Computed values

With LAK + Landauer transport, we obtain for the fcc Cu(111)/N/fcc Cu(111) junction with 12 N atoms per nm² (listed bottom first, close-packed rows parallel across the junction, the two leads twinned) (remark: the same calculation in r2SCAN missed its lab check on sharp joins of pure metals; an idealized interface; a lower structure may exist) a specific resistance of 3.60 fΩ m², an electron reflection coefficient R (mean) of 80.1 % and a Landauer–Büttiker conductance per unit area of 0.2226 ×10¹⁵ S/m².

Calculations on fcc Al(111) / ≈10 Å melt-quenched a-TaN / fcc Al(111) (mean of 3 small samples, listed from the bottom up, close-packed rows parallel, the two leads twinned) with r2SCAN + Landauer transport (remark: this method missed its lab check on sharp joins of pure metals; a learned potential made the glass; the film is partly ordered) yield a specific resistance of 3.80 fΩ m².